DFT results

compound	symmetry	functional	average Y Bader charge [e]	average Pd Bader charge [e]	average Sb Bader charge [e]
YPd14Sb	P4/mmm, #123	DFT (r2SCAN)	1.72	-0.17	0.66